## V2SiO6 (P2_1/c, no. 14)
r²SCAN+U results
density: 3.49 g/cm³
energy above competing phases: 47 meV/atom

## Pr2Cd6O8(O2) (Cmc21)
r²SCAN results
density: 7.41 g/cm³
energy above competing phases: 116 meV/atom

## Co2InAlO6 (P-1, no. 2)
r²SCAN+U results
density: 5.43 g/cm³

## LaTi3O6 (P212121)
r²SCAN+U results
density: 5.20 g/cm³
energy above competing phases: 19 meV/atom

## InSn2Sb (Pmmn, no. 59)
r²SCAN+rVV10 results
density: 5.61 g/cm³
energy above competing phases: 45 meV/atom
cohesive energy: 3.12 eV/atom
states at Fermi level: 0.01 per eV per atom

## VWCu2 (F-43m)
r²SCAN results
density: 11.25 g/cm³
energy above competing phases: 495 meV/atom
cohesive energy: 4.65 eV/atom
states at Fermi level: 1.11 per eV per atom

## Fe3InO6 (P-3m1)
r²SCAN+rVV10 results
density: 5.69 g/cm³
energy above competing phases: 79 meV/atom
cohesive energy: 5.15 eV/atom

## CoVO3 (P-1)
r²SCAN+U results
density: 5.21 g/cm³
energy above competing phases: 15 meV/atom

## ScTi7Fe8 (Pm-3m, no. 221)
r²SCAN results
density: 6.64 g/cm³
energy above competing phases: 41 meV/atom
cohesive energy: 4.81 eV/atom
states at Fermi level: 0.20 per eV per atom

## Hf4MnAlB4 (P-6m2, no. 187)
r²SCAN results
density: 10.03 g/cm³
energy above competing phases: 98 meV/atom
cohesive energy: 6.38 eV/atom
states at Fermi level: 0.34 per eV per atom

## SrAg3GaSe4 (Pca2_1, no. 29)
r²SCAN results
density: 5.67 g/cm³
energy above competing phases: 22 meV/atom
cohesive energy: 3.39 eV/atom

## CaN2 (Cmcm, no. 63)
r²SCAN results
density: 2.63 g/cm³
cohesive energy: 4.50 eV/atom
states at Fermi level: 0.26 per eV per atom

## MgTi2Au (I4/mmm, no. 139)
r²SCAN results
density: 7.58 g/cm³
energy above competing phases: 116 meV/atom
cohesive energy: 3.91 eV/atom
states at Fermi level: 0.67 per eV per atom

## HfInBiSe (P4/nmm, no. 129)
r²SCAN+rVV10 results
density: 8.92 g/cm³
energy above competing phases: 206 meV/atom
cohesive energy: 4.15 eV/atom
states at Fermi level: 0.50 per eV per atom

## SnIrS4 (P2/m)
r²SCAN+rVV10 results
density: 5.85 g/cm³
energy above competing phases: 96 meV/atom
cohesive energy: 4.32 eV/atom

## Sc9B (R-3m, no. 166)
r²SCAN results
density: 2.97 g/cm³
energy above competing phases: 124 meV/atom
cohesive energy: 4.26 eV/atom
states at Fermi level: 0.77 per eV per atom

## SrZrO3 (Imma)
r²SCAN results
density: 5.41 g/cm³
energy above competing phases: -33 meV/atom
cohesive energy: 6.79 eV/atom
measured: SrZrO3 (Pnma): density = 5.48 g/cm³

## Pd2TiTl (Fm-3m)
r²SCAN results
density: 11.47 g/cm³
energy above competing phases: 126 meV/atom
cohesive energy: 4.10 eV/atom
states at Fermi level: 0.83 per eV per atom

## Ca3NbO5 (P2_1, no. 4)
r²SCAN results
density: 4.15 g/cm³
energy above competing phases: 69 meV/atom
cohesive energy: 6.09 eV/atom

## CoAl3 (C2/m), no spin
r²SCAN results
density: 4.07 g/cm³
cohesive energy: 4.24 eV/atom
states at Fermi level: 0.239 per eV per atom

## Cu2Cd2SnSe5 (C2, no. 5), no spin
r²SCAN+rVV10 results
density: 5.76 g/cm³
cohesive energy: 3.28 eV/atom
states at Fermi level: 0.005 per eV per atom

## NbWS5 (Pm, no. 6)
r²SCAN+rVV10 results
density: 5.15 g/cm³
energy above competing phases: 56 meV/atom
cohesive energy: 5.26 eV/atom
states at Fermi level: 0.15 per eV per atom

## VNiP8 (P-31c, no. 163)
r²SCAN results
density: 4.04 g/cm³
energy above competing phases: 32 meV/atom
cohesive energy: 3.97 eV/atom
states at Fermi level: 0.18 per eV per atom

## Ta3Nb2Ir15 (R-3m, no. 166)
r²SCAN results
density: 20.23 g/cm³
energy above competing phases: 6 meV/atom
states at Fermi level: 0.34 per eV per atom

## Fe2AlGe (I4/mmm, no. 139)
r²SCAN results
density: 7.00 g/cm³
energy above competing phases: 193 meV/atom
cohesive energy: 4.18 eV/atom
states at Fermi level: 0.57 per eV per atom

## Y2TaPdS6 (P-1, no. 2)
r²SCAN+rVV10 results
density: 4.90 g/cm³
energy above competing phases: 107 meV/atom
cohesive energy: 5.56 eV/atom
states at Fermi level: 0.47 per eV per atom

## CaMn6SiO12 (I41/acd)
r²SCAN+U results
density: 4.59 g/cm³
energy above competing phases: -12 meV/atom
measured: density = 4.65 g/cm³ (neltnerite, X-ray cell)

## PtO(NO3)2 (Cmme, no. 67)
r²SCAN+rVV10 results
density: 4.47 g/cm³
energy above competing phases: 144 meV/atom
cohesive energy: 3.77 eV/atom
states at Fermi level: 0.20 per eV per atom

## ZnHf2O5 (Pnma, no. 62)
r²SCAN results
density: 8.29 g/cm³
energy above competing phases: 90 meV/atom
cohesive energy: 6.72 eV/atom

## MoOF2 (C2, no. 5)
r²SCAN+U results
density: 3.85 g/cm³
energy above competing phases: 71 meV/atom

## SrCuIn5 (Cm)
r²SCAN results
density: 6.73 g/cm³
energy above competing phases: 3 meV/atom
cohesive energy: 2.84 eV/atom
states at Fermi level: 0.28 per eV per atom

## TiVGe (P-62m, no. 189)
revTPSS results
density: 6.41 g/cm³
states at Fermi level: 0.98 per eV per atom